Relaxed structures from a DFT study of a Si dangling bond (backed by two O and one Si) near the interface of SiO2 on Si(110)

They can include metastable forms and reference structures, such as a clean host or a free molecule. Learned potentials proposed many of the starting structures, and made any amorphous part.

A reaction's end (H9NO73Si152), relaxed in r2SCAN:
235
Lattice="10.8886 0 0 0 11.5491 0 -0.1241 0.8352 31.0585" pbc="T T T"
Si 1.516 4.085 0.536
Si 1.505 0.308 0.609
Si 7.93 2.147 0.62
Si 7.961 6.071 0.645
Si 2.859 6.031 0.691
Si 1.437 7.89 0.667
Si 2.727 9.859 0.698
Si 6.628 0.201 0.83
Si 2.908 2.193 0.763
Si 6.676 4.121 0.847
Si 8.071 9.919 0.81
Si 6.691 8.026 0.859
Si 9.507 2.187 2.426
Si 0.031 4.103 2.434
Si 9.526 6.031 2.446
Si 0.019 0.287 2.488
Si 0.001 7.949 2.549
Si 9.547 9.899 2.619
Si 4.073 6.032 2.701
Si 3.997 9.875 2.687
Si 5.35 0.24 2.76
Si 4.056 2.197 2.783
Si 5.403 4.109 2.779
Si 5.386 7.985 2.775
Si 8.191 2.185 4.443
Si 1.302 0.271 4.5
Si 1.296 4.116 4.469
Si 8.196 6.033 4.451
Si 1.307 7.955 4.528
Si 6.825 0.26 4.57
Si 2.644 2.195 4.612
Si 6.843 4.111 4.591
Si 2.661 6.033 4.56
Si 6.836 7.96 4.596
Si 2.645 9.887 4.575
Si 8.189 9.889 4.554
Si -0.024 0.264 6.448
Si 9.509 2.185 6.41
Si 10.859 4.116 6.418
Si 9.507 6.041 6.418
Si 5.436 0.265 6.473
Si 4.069 2.192 6.484
Si 5.444 4.113 6.484
Si 4.069 6.032 6.458
Si -0.022 7.958 6.47
Si 5.436 7.96 6.489
Si 4.066 9.888 6.464
Si 9.517 9.886 6.485
Si 8.15 2.188 8.345
Si 1.35 4.114 8.344
Si 8.146 6.042 8.348
Si 1.357 0.263 8.368
Si 6.789 0.263 8.395
Si 2.714 2.191 8.396
Si 6.792 4.114 8.404
Si 2.718 6.036 8.384
Si 1.359 7.96 8.387
Si 6.785 7.963 8.417
Si 2.719 9.887 8.399
Si 8.147 9.886 8.396
Si 4.073 2.188 10.314
Si 9.52 2.186 10.266
Si -0.011 4.118 10.268
Si 5.434 4.115 10.323
Si 4.077 6.041 10.31
Si 9.52 6.046 10.263
Si 0.005 7.963 10.321
Si 5.434 7.966 10.347
Si 4.073 9.887 10.334
Si 9.527 9.881 10.304
Si -0.006 11.809 10.295
Si 5.433 11.811 10.316
Si 2.701 2.188 12.219
Si 8.156 2.186 12.19
Si 1.357 4.128 12.19
Si 6.805 4.12 12.234
Si 2.725 6.046 12.23
Si 8.163 6.049 12.184
Si 8.175 9.88 12.228
Si 1.352 11.803 12.227
Si 6.808 11.797 12.223
Si 1.359 7.967 12.268
Si 6.798 7.972 12.275
Si 2.724 9.889 12.27
Si 4.103 2.17 14.102
Si 9.557 2.193 14.075
Si -0.007 4.128 14.1
Si 9.525 6.067 14.091
Si -0.01 11.8 14.149
Si 5.449 11.807 14.144
Si 5.436 4.107 14.155
Si 4.092 6.057 14.152
Si 0.019 7.968 14.218
Si 5.436 7.979 14.221
Si 4.06 9.889 14.229
Si 9.523 9.868 14.157
Si 1.469 4.09 15.93
Si 2.771 2.151 16.011
Si 8.274 2.208 16.015
Si 2.701 6.067 16.041
Si 8.111 6.061 15.956
Si 8.116 9.888 16.045
Si 6.87 11.868 16.02
Si 6.83 4.096 16.052
Si 1.348 11.825 16.077
Si 6.723 7.983 16.215
Si 2.674 9.874 16.172
Si 1.264 7.963 16.25
Si 0.196 4.122 17.837
Si 9.538 5.859 17.771
Si 4.114 2.182 17.934
Si 9.677 2.245 17.94
Si 5.524 11.86 17.918
Si 5.469 4.081 17.986
Si 4.037 5.96 17.963
Si 9.428 9.949 17.966
Si 0.015 11.757 18.028
Si 4.072 10.066 18.094
Si 10.617 7.914 18.184
Si 5.227 7.954 18.161
O 8.509 5.291 18.945
H 3.241 2.167 19.146
O 8.621 2.589 19.174
O 1.015 4.29 19.273
O 3.129 5.877 19.336
O 8.482 10.228 19.303
O 6.361 11.796 19.342
O 6.343 3.949 19.396
O 0.917 11.509 19.388
O 3.405 10.657 19.506
H 7.905 7.409 19.596
Si 7.936 3.972 19.672
O 5.912 7.659 19.664
N 8.769 7.601 20.082
Si 1.915 5.268 20.2
Si 7.368 10.918 20.236
Si 1.989 10.702 20.303
Si 0.545 7.99 20.394
O 1.691 9.134 20.505
H 8.689 8.473 20.581
H 8.918 6.851 20.741
O 1.064 6.498 20.806
O 6.63 9.723 21.063
O 8.297 4.123 21.222
Si 5.968 8.246 21.169
O 8.046 11.906 21.316
O 2.462 4.419 21.446
H 10.509 8.375 21.474
O 1.953 11.431 21.744
O 4.497 8.382 21.831
O 6.761 7.234 22.194
O 3.119 2.054 22.415
O 4.917 3.99 22.359
Si 3.334 3.652 22.532
Si 8.688 4.607 22.693
O 9.054 6.2 22.741
Si 7.668 0.857 22.803
O 6.563 2.023 22.782
Si 2.055 0.961 22.947
O 9.947 3.774 23.24
Si 7.955 7.266 23.312
O 0.675 1.714 23.358
Si 6.046 3.423 23.381
Si 4.34 8.405 23.444
O 8.296 8.855 23.464
O 8.998 1.332 23.557
O 7.336 4.382 23.569
O 6.994 11.196 23.599
Si 10.198 2.328 23.943
O 3.059 9.274 23.853
O 4.079 6.899 24.006
O 2.905 4.044 24.055
O 5.702 9.019 24.093
Si 7.147 9.742 24.232
O 2.584 11.78 24.296
O 5.322 3.289 24.832
H 0.242 9.254 24.81
O 0.673 10.109 24.75
Si 2.277 10.286 24.846
O 7.761 6.817 24.868
Si 3.868 3.804 25.346
Si 3.564 6.707 25.536
O 10.14 2.554 25.555
O 1.957 6.943 25.624
O 7.542 9.934 25.786
O 10.25 7.164 25.907
O 9.059 4.879 26.132
O 3.97 5.243 26.092
Si 8.778 6.469 26.088
H 6.622 0.713 26.326
O 3.247 2.681 26.308
O 4.301 7.859 26.384
O 2.811 10.057 26.363
Si 9.46 3.431 26.737
Si 0.768 7.02 26.712
Si 6.726 10.893 26.828
O 5.269 10.269 27.029
Si 4.019 9.28 27.109
O 8.121 2.783 27.393
O 8.118 7.039 27.441
O 1.36 1.293 27.574
Si 2.635 2.268 27.733
O 0.838 5.738 27.664
O 0.989 8.287 27.677
O 10.463 3.562 28.005
O 7.461 10.872 28.266
O 9.853 12.016 28.349
O 2.162 3.619 28.502
O 9.67 9.413 28.502
O 3.725 1.468 28.627
Si 0.777 4.447 28.612
O 7.364 4.937 28.696
O 3.812 8.87 28.664
Si 0.531 12.108 28.749
O 5.919 2.819 28.839
Si 7.441 3.338 28.76
Si 7.395 6.536 28.789
O 5.885 7.125 28.861
Si 0.345 9.165 28.854
O 1.1 10.598 28.919
Si 8.924 10.797 28.896
Si 4.742 7.97 29.646
Si 4.798 2.042 29.691
O 8.293 2.898 30.08
O 8.279 6.966 30.089
O 0.669 1.321 30.175
O 0.546 4.859 30.158
O 0.472 8.488 30.313
O 3.763 6.959 30.448
O 5.522 0.878 30.547
O 8.866 10.876 30.504
H 3.543 10.697 30.613
O 4.006 3.028 30.7
O 5.509 8.976 30.65
H 5.597 5.02 30.771

A reaction's end (H9NO73Si152), relaxed in r2SCAN:
235
Lattice="10.8886 0 0 0 11.5491 0 -0.1241 0.8352 31.0585" pbc="T T T"
Si 1.517 4.09 0.535
Si 1.502 0.313 0.61
Si 7.928 2.151 0.622
Si 7.962 6.077 0.635
Si 2.862 6.039 0.677
Si 1.436 7.894 0.665
Si 2.725 9.864 0.695
Si 6.627 0.204 0.831
Si 2.907 2.197 0.764
Si 6.676 4.128 0.841
Si 8.07 9.922 0.808
Si 6.689 8.03 0.853
Si 9.506 2.195 2.427
Si 0.03 4.111 2.433
Si 9.523 6.037 2.444
Si 0.016 0.294 2.489
Si -0.002 7.955 2.546
Si 9.545 9.905 2.617
Si 4.072 6.037 2.692
Si 3.995 9.88 2.683
Si 5.347 0.246 2.76
Si 4.055 2.204 2.783
Si 5.403 4.116 2.774
Si 5.384 7.99 2.77
Si 8.188 2.192 4.442
Si 8.192 6.04 4.449
Si 1.299 0.279 4.499
Si 1.292 4.124 4.468
Si 1.304 7.961 4.522
Si 6.822 0.268 4.569
Si 2.64 2.203 4.611
Si 6.84 4.118 4.588
Si 2.658 6.041 4.551
Si 6.832 7.968 4.591
Si 2.641 9.894 4.571
Si 8.185 9.897 4.55
Si 10.861 0.273 6.446
Si 9.505 2.194 6.409
Si 10.854 4.125 6.417
Si 9.502 6.049 6.418
Si 5.431 0.275 6.471
Si 4.064 2.202 6.483
Si 5.439 4.121 6.479
Si 4.065 6.041 6.45
Si 5.431 7.968 6.483
Si 10.861 7.967 6.46
Si 4.062 9.897 6.46
Si 9.512 9.896 6.481
Si 8.144 2.198 8.344
Si 1.344 4.124 8.343
Si 1.352 0.273 8.366
Si 6.781 0.274 8.393
Si 2.708 2.201 8.397
Si 6.786 4.122 8.398
Si 2.713 6.045 8.375
Si 8.139 6.051 8.35
Si 1.354 7.97 8.372
Si 6.778 7.972 8.412
Si 2.715 9.896 8.393
Si 8.139 9.897 8.391
Si 4.064 2.2 10.317
Si 9.514 2.196 10.265
Si -0.019 4.128 10.266
Si 5.427 4.124 10.317
Si 4.069 6.049 10.303
Si 9.511 6.055 10.268
Si -0.007 7.974 10.297
Si 5.428 7.976 10.342
Si 4.067 9.898 10.329
Si 9.519 9.895 10.297
Si -0.012 11.82 10.291
Si 5.424 11.823 10.315
Si 2.69 2.2 12.224
Si 8.154 2.195 12.191
Si 1.34 4.134 12.193
Si 6.8 4.127 12.225
Si 2.709 6.054 12.218
Si 8.156 6.057 12.197
Si 1.348 7.978 12.233
Si 8.167 9.898 12.221
Si 1.342 11.816 12.226
Si 6.799 11.814 12.223
Si 6.796 7.985 12.267
Si 2.712 9.9 12.261
Si 4.084 2.186 14.114
Si 9.533 2.192 14.095
Si -0.019 4.127 14.112
Si 5.426 4.116 14.137
Si 4.097 6.071 14.124
Si 9.511 6.064 14.116
Si 5.434 11.825 14.14
Si -0.008 7.98 14.161
Si 5.433 7.995 14.206
Si 4.055 9.907 14.213
Si 9.511 9.894 14.153
Si -0.009 11.817 14.157
Si 1.468 4.113 15.936
Si 8.225 2.199 16.03
Si 6.805 4.095 16.038
Si 2.726 6.073 16.017
Si 8.096 6.053 15.995
Si 8.092 9.908 16.036
Si 2.779 2.173 16.05
Si 1.313 7.977 16.117
Si 1.341 11.852 16.098
Si 6.795 11.856 16.056
Si 6.724 7.988 16.192
Si 2.688 9.9 16.164
Si 0.194 4.186 17.842
Si 9.536 5.946 17.812
Si 9.648 2.334 17.933
Si 9.433 9.982 17.932
Si 4.122 2.196 17.994
Si 5.475 4.114 17.983
Si 4.048 5.983 17.95
Si 10.72 7.981 17.975
Si -0.025 11.831 18.037
Si 5.45 11.811 17.991
Si 5.302 7.936 18.16
Si 4.005 9.973 18.156
H 3.224 2.206 19.188
O 8.629 2.774 19.162
O 8.639 5.525 19.153
O 1.042 4.296 19.269
O 3.136 5.911 19.317
O 8.507 10.162 19.303
O 6.396 4.148 19.359
O 0.877 11.609 19.401
O 6.386 11.753 19.351
O 3.152 10.292 19.547
O 6.1 7.647 19.598
Si 7.97 4.15 19.72
Si 1.926 5.304 20.187
Si 0.328 7.919 20.243
Si 7.404 10.88 20.241
Si 1.786 10.66 20.354
H 9.073 7.167 20.639
O 1.035 6.538 20.72
H 9.158 8.809 20.739
O 1.079 9.261 20.745
N 9.653 7.948 20.926
Si 6.118 8.174 21.125
O 6.675 9.695 21.072
O 8.234 4.155 21.288
O 8.084 11.879 21.311
O 2.499 4.511 21.46
O 1.969 11.446 21.744
O 4.641 8.209 21.799
O 7.011 7.206 22.092
O 3.08 2.099 22.377
O 4.948 3.962 22.372
Si 3.349 3.685 22.531
Si 7.688 0.799 22.811
O 6.602 1.985 22.792
Si 8.704 4.551 22.766
O 9.187 6.091 22.883
Si 2.091 0.96 22.955
O 9.945 3.638 23.216
H 0.423 7.391 23.204
Si 8.142 7.274 23.279
H 1.122 7.598 23.338
O 0.702 1.636 23.443
Si 6.067 3.376 23.402
Si 4.446 8.32 23.407
O 8.42 8.873 23.48
O 9.02 1.208 23.603
O 7.356 4.322 23.65
O 6.98 11.134 23.571
O 3.196 9.261 23.762
Si 10.202 2.234 23.979
O 4.11 6.846 24.009
O 2.924 4.057 24.059
O 5.814 8.9 24.059
Si 7.218 9.696 24.228
H 0.415 9.241 24.315
O 2.72 11.768 24.255
O 0.79 10.065 24.633
O 5.312 3.219 24.836
O 7.824 6.858 24.843
Si 2.39 10.258 24.757
Si 3.879 3.783 25.351
O 10.124 2.514 25.58
Si 3.62 6.681 25.551
O 2.021 6.937 25.666
O 7.583 9.931 25.783
O 10.29 7.136 25.92
O 9.064 4.868 26.115
O 4.021 5.214 26.105
Si 8.808 6.467 26.072
H 6.669 0.718 26.303
O 3.223 2.677 26.309
O 2.86 10.01 26.292
O 4.383 7.838 26.371
Si 9.457 3.428 26.739
Si 0.804 7.026 26.724
Si 6.758 10.897 26.805
O 5.294 10.28 26.986
Si 4.067 9.265 27.071
O 8.12 2.786 27.403
O 8.134 7.025 27.429
O 1.357 1.29 27.581
Si 2.63 2.265 27.739
O 0.874 5.747 27.686
O 1.011 8.294 27.689
O 10.465 3.575 28.002
O 7.464 10.871 28.26
O 9.851 12.017 28.353
O 2.162 3.609 28.52
O 9.674 9.412 28.502
O 3.728 1.468 28.627
Si 0.782 4.45 28.617
O 3.843 8.878 28.63
O 7.371 4.94 28.712
O 5.919 2.826 28.847
Si 7.443 3.341 28.767
Si 7.412 6.539 28.781
Si 0.527 12.11 28.756
O 5.903 7.13 28.862
Si 0.349 9.167 28.855
O 1.101 10.602 28.932
Si 8.924 10.795 28.893
Si 4.753 7.979 29.631
Si 4.798 2.043 29.693
O 8.295 2.896 30.086
O 8.292 6.974 30.085
O 0.661 1.325 30.181
O 0.539 4.854 30.166
O 0.466 8.492 30.318
O 3.76 6.977 30.431
O 5.522 0.879 30.549
O 8.862 10.874 30.502
O 5.508 8.984 30.645
H 3.54 10.7 30.611
O 4.006 3.027 30.704
H 5.591 5.024 30.77

A reaction's end (H9NO73Si152), relaxed in r2SCAN:
235
Lattice="10.8886 0 0 0 11.5491 0 -0.1241 0.8352 31.0585" pbc="T T T"
Si 1.516 4.082 0.546
Si 1.515 0.31 0.624
Si 7.932 2.15 0.628
Si 7.963 6.076 0.643
Si 1.448 7.885 0.642
Si 2.866 6.025 0.693
Si 2.733 9.859 0.699
Si 6.623 0.206 0.825
Si 2.913 2.197 0.777
Si 6.679 4.125 0.846
Si 8.07 9.926 0.808
Si 6.691 8.03 0.858
Si 9.505 2.189 2.434
Si 0.027 4.106 2.438
Si 9.523 6.034 2.448
Si 0.016 0.289 2.492
Si -0.001 7.952 2.525
Si 9.543 9.901 2.619
Si 4.074 6.034 2.704
Si 3.996 9.876 2.691
Si 5.35 0.241 2.76
Si 4.061 2.201 2.792
Si 5.407 4.114 2.78
Si 5.387 7.988 2.775
Si 8.186 2.187 4.449
Si 1.297 0.274 4.504
Si 1.291 4.119 4.473
Si 8.193 6.037 4.457
Si 1.299 7.958 4.515
Si 6.82 0.261 4.574
Si 2.64 2.199 4.617
Si 6.841 4.115 4.596
Si 2.655 6.038 4.559
Si 6.831 7.964 4.599
Si 2.639 9.889 4.577
Si 8.185 9.891 4.557
Si 9.502 2.189 6.416
Si 10.852 4.119 6.423
Si 9.5 6.045 6.427
Si 5.427 0.269 6.477
Si 10.858 0.268 6.452
Si 4.061 2.197 6.492
Si 5.436 4.117 6.486
Si 4.06 6.037 6.46
Si 5.428 7.963 6.492
Si 10.86 7.962 6.463
Si 4.057 9.891 6.468
Si 9.51 9.89 6.49
Si 8.137 2.193 8.35
Si 1.347 0.268 8.374
Si 6.776 0.267 8.401
Si 2.704 2.196 8.406
Si 1.339 4.118 8.351
Si 6.78 4.119 8.408
Si 2.707 6.041 8.385
Si 8.136 6.047 8.36
Si 1.347 7.965 8.384
Si 6.773 7.968 8.422
Si 2.709 9.891 8.403
Si 8.136 9.891 8.401
Si 4.059 2.194 10.329
Si 9.506 2.191 10.271
Si -0.026 4.122 10.274
Si 5.42 4.12 10.328
Si 4.062 6.046 10.312
Si 9.504 6.05 10.281
Si -0.013 7.968 10.316
Si 4.058 9.891 10.34
Si 9.512 9.889 10.312
Si -0.02 11.815 10.298
Si 5.418 11.816 10.324
Si 5.422 7.97 10.352
Si 2.685 2.193 12.237
Si 8.14 2.19 12.194
Si 1.336 4.129 12.2
Si 6.789 4.124 12.239
Si 2.701 6.052 12.228
Si 8.149 6.052 12.211
Si 8.161 9.89 12.239
Si 1.334 11.81 12.232
Si 6.789 11.803 12.234
Si 1.335 7.972 12.263
Si 6.787 7.98 12.28
Si 2.701 9.892 12.272
Si 4.079 2.177 14.131
Si 9.523 2.189 14.091
Si -0.028 4.123 14.114
Si 4.083 6.071 14.137
Si 9.502 6.062 14.132
Si 5.411 4.116 14.153
Si -0.01 7.972 14.21
Si 5.425 7.993 14.221
Si 4.035 9.896 14.229
Si 9.504 9.881 14.174
Si -0.024 11.81 14.156
Si 5.423 11.81 14.154
Si 1.459 4.103 15.937
Si 8.199 2.201 16.013
Si 2.698 6.075 16.02
Si 8.096 6.054 16.016
Si 2.768 2.16 16.064
Si 6.792 4.105 16.053
Si 8.12 9.899 16.082
Si 1.321 11.844 16.095
Si 6.805 11.839 16.057
Si 1.261 7.96 16.214
Si 6.724 7.992 16.204
Si 2.65 9.882 16.174
Si 0.162 4.179 17.825
Si 9.535 5.971 17.841
Si 9.618 2.326 17.904
Si 4.022 5.985 17.947
Si 4.127 2.181 18.004
Si 5.455 4.115 18.001
Si 9.476 9.913 17.99
Si -0.052 11.834 18.028
Si 5.468 11.798 17.989
Si 5.266 7.945 18.15
Si 3.987 9.992 18.145
Si 10.764 7.938 18.173
O 8.588 2.755 19.131
O 8.605 5.511 19.146
H 3.236 2.183 19.203
O 1.036 4.253 19.244
O 3.087 5.943 19.304
O 8.533 10.074 19.35
O 6.419 11.696 19.338
O 6.368 4.139 19.388
O 0.909 11.744 19.374
O 3.153 10.344 19.544
O 6.03 7.668 19.614
Si 7.955 4.137 19.698
Si 1.894 5.281 20.155
Si 7.436 10.833 20.242
Si 1.769 10.737 20.305
Si 0.253 7.922 20.65
O 1.003 9.374 20.634
O 0.98 6.45 20.763
H 9.666 7.936 20.791
Si 6.057 8.204 21.125
O 6.67 9.699 21.118
O 8.272 4.108 21.267
O 8.108 11.871 21.289
O 2.517 4.478 21.408
O 1.946 11.473 21.738
O 4.579 8.304 21.811
O 6.875 7.195 22.13
O 4.975 3.993 22.341
O 3.143 2.096 22.362
Si 3.38 3.691 22.485
N 0.44 7.99 22.625
Si 8.716 4.585 22.717
Si 7.723 0.837 22.767
O 6.615 2.003 22.764
O 9.123 6.165 22.807
Si 2.108 0.997 22.926
H 1.414 8.11 22.89
H 0.112 7.126 23.046
H -0.055 8.762 23.067
O 9.99 3.752 23.235
Si 8.007 7.249 23.294
O 0.741 1.716 23.428
Si 6.088 3.398 23.368
Si 4.42 8.384 23.418
O 9.059 1.3 23.527
O 8.37 8.836 23.46
O 7.377 4.349 23.615
O 7.052 11.18 23.579
O 3.134 9.282 23.807
Si 10.233 2.314 23.949
O 2.943 4.07 24.013
O 4.096 6.894 23.992
O 5.775 8.987 24.082
Si 7.216 9.729 24.213
O 2.719 11.796 24.236
O 5.334 3.246 24.805
O 0.8 10.065 24.751
Si 2.406 10.324 24.823
O 7.754 6.826 24.856
Si 3.89 3.791 25.309
Si 3.579 6.683 25.519
O 10.13 2.54 25.56
O 1.965 6.899 25.596
H 0.338 9.854 25.566
O 7.615 9.94 25.767
O 10.25 7.128 25.874
O 9.035 4.868 26.114
O 4.006 5.224 26.068
Si 8.768 6.46 26.073
O 3.238 2.682 26.268
O 2.913 10.095 26.342
H 6.607 12.236 26.29
O 4.301 7.836 26.374
Si 9.458 3.432 26.734
Si 0.771 7.033 26.679
Si 6.775 10.88 26.81
O 5.357 10.186 27.045
Si 4.07 9.255 27.11
O 8.136 2.776 27.41
O 8.129 7.043 27.432
O 1.371 1.32 27.567
O 0.981 8.367 27.563
Si 2.646 2.3 27.709
O 0.843 5.816 27.714
O 10.48 3.604 27.98
O 7.503 10.909 28.248
O 9.884 12.037 28.356
O 2.178 3.662 28.458
O 9.699 9.439 28.491
O 3.738 1.503 28.602
Si 0.789 4.481 28.606
O 7.396 4.943 28.697
O 3.816 8.851 28.657
O 5.929 2.844 28.85
Si 7.457 3.343 28.772
Si 7.41 6.541 28.787
Si 0.38 9.183 28.817
Si 0.561 12.132 28.753
O 5.894 7.119 28.856
O 1.133 10.617 28.891
Si 8.952 10.82 28.902
Si 4.75 7.958 29.648
Si 4.799 2.062 29.688
O 8.307 2.899 30.09
O 8.288 6.983 30.087
O 0.7 1.333 30.178
O 0.556 4.847 30.161
O 0.538 8.47 30.251
O 3.771 6.948 30.448
O 5.517 0.891 30.539
O 8.879 10.88 30.507
O 5.511 8.973 30.644
H 3.548 10.708 30.613
O 3.995 3.038 30.695
H 5.602 5.017 30.767

A reaction's end (H9NO73Si152), relaxed in r2SCAN:
235
Lattice="10.8886 0 0 0 11.5491 0 -0.1241 0.8352 31.0585" pbc="T T T"
Si 1.509 4.081 0.536
Si 1.499 0.302 0.606
Si 7.924 2.143 0.62
Si 7.953 6.069 0.644
Si 2.855 6.026 0.69
Si 1.432 7.884 0.658
Si 2.722 9.854 0.693
Si 6.621 0.199 0.831
Si 2.901 2.19 0.762
Si 6.672 4.118 0.847
Si 8.063 9.917 0.809
Si 6.68 8.023 0.85
Si 9.503 2.187 2.425
Si 0.025 4.104 2.433
Si 9.521 6.032 2.446
Si 0.015 0.287 2.486
Si -0.002 7.949 2.544
Si 9.542 9.898 2.617
Si 4.069 6.033 2.7
Si 3.992 9.874 2.683
Si 5.345 0.24 2.761
Si 4.051 2.198 2.782
Si 5.399 4.11 2.778
Si 5.382 7.986 2.771
Si 8.189 2.188 4.441
Si 1.3 0.274 4.497
Si 1.293 4.12 4.467
Si 8.194 6.036 4.452
Si 1.304 7.958 4.525
Si 6.823 0.263 4.569
Si 2.641 2.199 4.612
Si 6.841 4.114 4.588
Si 2.659 6.037 4.558
Si 6.833 7.964 4.592
Si 2.643 9.89 4.574
Si 8.187 9.893 4.554
Si -0.023 0.271 6.446
Si 9.51 2.192 6.406
Si 10.859 4.123 6.417
Si 9.508 6.048 6.419
Si 5.435 0.272 6.473
Si 4.069 2.2 6.483
Si 5.444 4.12 6.482
Si 4.069 6.04 6.456
Si -0.022 7.965 6.468
Si 5.436 7.967 6.487
Si 4.066 9.894 6.463
Si 9.518 9.893 6.484
Si 8.152 2.198 8.342
Si 1.352 4.124 8.342
Si 1.36 0.273 8.365
Si 6.791 0.273 8.393
Si 2.717 2.201 8.397
Si 6.795 4.124 8.4
Si 2.72 6.046 8.382
Si 8.15 6.053 8.352
Si 1.361 7.97 8.386
Si 6.788 7.974 8.414
Si 2.722 9.897 8.399
Si 8.15 9.896 8.396
Si 4.079 2.203 10.314
Si 9.524 2.2 10.261
Si -0.007 4.132 10.266
Si 5.44 4.129 10.32
Si 4.084 6.055 10.305
Si 9.524 6.059 10.269
Si 0.008 7.977 10.322
Si 5.442 7.98 10.345
Si 4.079 9.899 10.333
Si 9.53 9.895 10.304
Si -0.002 11.823 10.29
Si 5.437 11.824 10.315
Si 2.709 2.204 12.221
Si 8.161 2.201 12.185
Si 1.366 4.145 12.185
Si 6.812 4.137 12.23
Si 2.733 6.064 12.225
Si 8.171 6.066 12.197
Si 8.182 9.898 12.231
Si 1.362 11.819 12.218
Si 6.812 11.813 12.223
Si 1.367 7.983 12.266
Si 6.805 7.99 12.275
Si 2.732 9.905 12.271
Si 4.108 2.191 14.108
Si 9.572 2.21 14.061
Si 0.007 4.144 14.096
Si 5.441 4.127 14.148
Si 4.104 6.082 14.144
Si 9.534 6.081 14.11
Si 0.006 11.819 14.14
Si 5.454 11.826 14.145
Si 0.024 7.986 14.215
Si 5.447 8.004 14.222
Si 4.063 9.909 14.234
Si 9.535 9.89 14.16
Si 1.48 4.106 15.928
Si 2.795 2.171 16.034
Si 8.287 2.23 15.992
Si 6.847 4.112 16.031
Si 2.716 6.077 16.033
Si 8.115 6.081 15.978
Si 6.892 11.889 16.006
Si 8.137 9.91 16.055
Si 1.355 11.855 16.072
Si 1.295 7.979 16.232
Si 6.734 8.01 16.215
Si 2.69 9.907 16.194
Si 0.195 4.169 17.826
Si 9.533 5.916 17.805
Si 4.166 2.2 17.95
Si 9.673 2.3 17.92
Si 4.065 5.978 17.94
Si 5.583 11.874 17.923
Si 5.502 4.114 17.963
Si 9.46 9.967 17.976
Si 0.016 11.812 18.017
Si 10.673 7.947 18.128
Si 4.111 10.101 18.105
Si 5.252 7.971 18.165
O 8.62 2.675 19.143
O 8.586 5.405 19.064
H 3.3 2.2 19.166
O 1.033 4.303 19.254
O 3.189 5.836 19.325
O 8.554 10.169 19.342
O 6.455 11.765 19.321
O 6.375 4.052 19.373
O 0.964 11.626 19.357
O 3.467 10.763 19.504
O 5.936 7.64 19.646
Si 7.959 4.053 19.689
H 8.255 7.411 19.938
Si 1.951 5.268 20.176
Si 2.019 10.767 20.241
Si 7.424 10.867 20.247
H 8.672 7.9 20.309
Si 0.607 8.02 20.349
O 1.724 9.186 20.268
O 1.13 6.532 20.746
Si 6.002 8.218 21.146
O 6.641 9.703 21.063
O 8.277 4.093 21.252
O 8.083 11.864 21.336
O 2.458 4.42 21.441
N 10.476 8.448 21.615
O 1.92 11.392 21.73
O 4.522 8.35 21.811
H 10.347 9.384 21.958
O 6.779 7.204 22.177
O 4.909 3.95 22.35
H 10.27 7.739 22.295
O 3.084 2.032 22.375
Si 3.322 3.627 22.514
Si 8.678 4.585 22.715
Si 7.666 0.825 22.81
O 6.561 1.992 22.77
O 9.051 6.171 22.796
Si 2.035 0.935 22.927
O 9.937 3.742 23.252
Si 7.933 7.239 23.323
O 0.656 1.676 23.357
Si 6.039 3.387 23.375
Si 4.336 8.378 23.419
O 8.277 8.826 23.509
O 8.982 1.3 23.59
O 7.323 4.349 23.586
O 6.977 11.169 23.602
O 3.052 9.249 23.817
Si 10.187 2.299 23.955
O 2.891 4.005 24.041
O 4.065 6.875 23.989
O 5.683 8.991 24.098
Si 7.122 9.72 24.249
O 2.582 11.751 24.268
O 0.667 10.089 24.716
O 5.305 3.248 24.822
Si 2.274 10.257 24.816
O 7.722 6.788 24.882
H 0.227 9.254 24.894
Si 3.855 3.775 25.333
Si 3.553 6.685 25.521
O 10.141 2.533 25.567
O 1.946 6.926 25.618
O 7.513 9.927 25.803
O 10.234 7.144 25.888
O 9.053 4.86 26.132
O 3.957 5.217 26.071
Si 8.762 6.448 26.084
O 3.232 2.661 26.305
O 2.8 10.02 26.335
H 6.584 12.255 26.34
O 4.295 7.831 26.375
Si 9.454 3.413 26.741
Si 0.751 7.004 26.7
Si 6.698 10.887 26.841
O 5.245 10.253 27.043
Si 4.004 9.251 27.099
O 8.113 2.769 27.395
O 8.123 7.025 27.445
O 1.349 1.282 27.574
Si 2.624 2.257 27.732
O 0.822 5.728 27.659
O 0.96 8.278 27.66
O 10.452 3.55 28.012
O 7.442 10.872 28.276
O 9.841 12.008 28.346
O 2.153 3.611 28.497
O 9.651 9.406 28.504
O 3.714 1.462 28.629
Si 0.768 4.438 28.61
O 7.357 4.927 28.698
O 3.791 8.839 28.654
Si 0.519 12.098 28.747
O 5.911 2.811 28.838
Si 7.433 3.328 28.76
Si 7.392 6.526 28.789
Si 0.328 9.153 28.847
O 5.882 7.116 28.858
O 1.086 10.586 28.91
Si 8.909 10.794 28.897
Si 4.734 7.957 29.641
Si 4.788 2.037 29.692
O 8.285 2.889 30.081
O 8.275 6.958 30.09
O 0.659 1.308 30.173
O 0.542 4.855 30.156
O 0.466 8.476 30.305
O 3.762 6.945 30.45
O 8.86 10.875 30.505
O 5.511 0.875 30.551
O 5.497 8.97 30.641
H 3.537 10.694 30.608
O 3.998 3.028 30.698
H 5.593 5.015 30.77
